First-principles data

[r2SCAN molecular dynamics] monoclinic HfO2(-111), OH-terminated with 2.3 terminal and 2.3 bridging groups per nm², to which 6.1 HF per nm² were added, recoil ejection of H2O from the surface, H2O kicked as a whole along the outward surface normal, no covalent bonds to the surface, O outermost, 1.31 nm² cell, 0 K (remark: not checked against measurements; may be off, as the trajectory didn't conserve energy well; the threshold for a recoil of one of its atoms alone could be quite different): critical recoil energy = 0.861 eV, ratio of the threshold recoil energy T_th to the fixed-atom removal energy E_rem = 0.94
[PBEsol] polar orthorhombic (Pca21) Hf0.5Zr0.5O2 with La on 3.12% of the cation sites, Gd on 3.12% of the cation sites and compensating vacancies on 1.56% of the O sites, stress-free, one quasi-random Hf15Zr15LaGdO63 cell, uniform polarization reversal with oxygen crossing the cation planes, through Pbcm (remark: not checked against measurements): polarisation switching barrier = 140.3 meV per formula unit, end-point energy difference of the switching path (final minus initial) at fixed dopant arrangement = -3.0 meV per formula unit, spontaneous polarization P_s (half the switched charge along c) = 65.8 μC/cm²
[BEEF-vdW on rev-vdW-DF2 geometries] pristine Co(0001), ordered monolayer of the phosphonic acid C18H39O3P (R-PO(OH)2 → RPO3H* + ½ H2, R = octadecyl), areal density 4.76 nm⁻², 1-molecule supercell (remark: not checked against measurements): per-molecule reaction energy ΔE_r (from the uncoated surface and gaseous reactant, ΔE_r < 0 favorable) = -2.33 eV, bare-substrate work function = 5.14 eV
[r2SCAN] C (Fd-3m), Be on C's site next to interstitial H, charge 0, Cs symmetry, local vibrational mode: the highest of 3, an asymmetric C-H-Be stretch (remark: may depend on the cell's size and k-points): harmonic frequency ω = 2918 cm^-1, harmonic vibrational frequency of the deuterated defect (H → D) = 2135 cm^-1, harmonic wavenumber for ¹²C → ¹³C isotopic substitution at a site 1.10 Å from the H atom of the defect = 2913 cm^-1
[r2SCAN] a-InZnO (In:Zn = 2:1), O atom (bonded to 2 In and 2 Zn; 2.60 Å from the defect) at an O vacancy holding two H (charge 0; as two H on metals; the missing O was bonded to 4 In; nearest metals In at 2.1 Å, In at 2.3 Å, In at 2.4 Å, In at 2.8 Å and Zn at 3.7 Å) (remark: such values missed their lab check; a learned potential made the glass): ¹⁷O quadrupolar coupling constant C_Q = 3.13 MHz, asymmetry η_Q of the quadrupole coupling tensor = 0.85
[HSE06] film of HfO2 on SiO2-covered Si(001), Hf atom (bonded to 5 O at 1.97 to 2.18 Å; 2.2 Å from the defect's centre; 1.1 Å into the amorphous HfO2 from the SiO2/HfO2 interface nearest the channel's upper face) at an O vacancy (charge +1; spin moment 1 μB; 2.7 Å into the amorphous HfO2 from the SiO2/HfO2 interface nearest the channel's upper face) in a stack (remark: one small model of the interface): ground-state Hf partial charge from intrinsic atomic orbitals = 1.49 e
[HSE06 ΔSCF on r2SCAN+rVV10 geometries] OH-terminated bixbyite Y2O3(111) with a bridging OH density of 3.1 nm⁻², surface Y atom (bonded to 5 O, and to Cl of the adsorbate; 1.2 Å below the adsorbate-free surface's top heavy atom) beside reacted MoO2Cl2 (split into ClMoO2 (on O and Y) and Cl (on Y)), surface coverage 0.52 nm⁻² (remark: its lab check passed, but had no case like this; its calibration, in a metal, may not carry over; other products may be lower; less sure for a transition metal in a compound): binding energy E_b of the yttrium 3d5/2 level with respect to the vacuum level of the surface without adsorbates (calibrated to one measured line) = 160.18 eV
[PBEsol ΔSCF on r2SCAN+rVV10 geometries] AlN(0001) with 3/4 ML of F (1 ML = one per top-layer Al atom), Si atom (bonded to 4 H) of intact adsorbed SiH4, surface coverage 1.00 nm⁻² (remark: not checked against measurements; the slab has an unscreened polarization field; a bond of the surface opens): XPS chemical shift of Si 2p3/2 vs. Si bonded to 4 H in SiH4(g) = -0.10 eV
[TASK] interstitial O near the interface of monoclinic HfO2(001) on amorphous SiO2, 2.1 Å into the monoclinic HfO2 from interface 1, bonded to 1 O at charge +2, bonded to 1 Hf + 2 Si at charge -2 (remark: one site in one model; includes a wider rearrangement of the stack; the defect moves or rebonds away from this site; not converged with the cell's size; its depth differs with its charge; the same calculation in HSE06 missed its lab check): effective U for charge state +1 = -2.61 eV, effective U for charge state 0 = 2.25 eV
[RPBE] single Mo adatom at a type-A step edge (square microfacet) of Re(0001) (remark: the same calculation in r2SCAN+rVV10 missed its lab check on barriers): E_d on the upper terrace (hop mechanism) = 0.456 eV, migration barrier along the step bottom, by hopping = 0.747 eV, activation energy for hopping down over the step edge, starting at the upper edge = 1.053 eV, Ehrlich-Schwoebel (ES) barrier, hopping mechanism, as descent saddle minus terrace saddle = 0.714 eV, E_a for step descent by exchange (initial state at the upper step edge) = 0.725 eV, Ehrlich–Schwöbel barrier via atomic exchange (saddle-point energy at the step minus that on the terrace) = 0.386 eV
[rev-vdW-DF2] Rh(MeCp)(chd) adsorbed on Rh(111) precovered with 10.2 H per nm², 1.57 nm² cell, chd: 1,3-cyclohexadiene (remark: this method missed its lab check on clean surfaces): E_ad (negative = bound) = -1.22 eV, change in adsorption energy relative to the clean surface (positive = weaker binding) = 0.13 eV
[ωB97X-D3(BJ)] vapor-phase conversion of RhH(PF3)4 and NH2 into Rh(PF3)4 and NH3 by an abstraction mechanism: entropy of reaction at 298 K and 1 bar = 16.8 J/(mol K), zero-point vibrational energy contribution to the heat of reaction = 17.3 kJ mol⁻¹